Computed values

Formula & System & Theory & Total spin-up minus spin-down population of the Cu atoms [electrons] & Total spin-up minus spin-down population of the Hf atoms [electrons] & Total spin-up minus spin-down population of the O atoms [electrons] & Total spin-up minus spin-down population of the Si atoms [electrons] \\
\hline
hafnon (HfO4Si) & Cu_{Hf} center, charge -1, spin 1, about C2v symmetry & r2SCAN on HSE06 geometries & 1.03 & 0.00 & 0.95 & 0.01 \\